First-principles data

Within r²SCAN, CaAgCoAs2 in No. 119 ((001) biaxial strain, ε = -1.5%) is found to have a net magnetization of 0.00 Bohr magnetons per atom.